First-principles data

pyridine adsorbed on Si(100)-(2×1), with one Cl on each dimer atom, coverage 0.85 per nm², intact by RPA@PBEsol//r2SCAN+rVV10 (remark: not checked against measurements) => ΔE_ads (negative means binding) -0.25 eV
RuO₄ adsorbate on the (0001) surface of α-quartz SiO₂ with a geminal silanol coverage of 9.7 per nm², coverage 0.70 per nm², intact by rev-vdW-DF2//r2SCAN+rVV10 (remark: the same calculation in r2SCAN+rVV10 missed its lab check) => ΔE_ads (negative means binding) -0.27 eV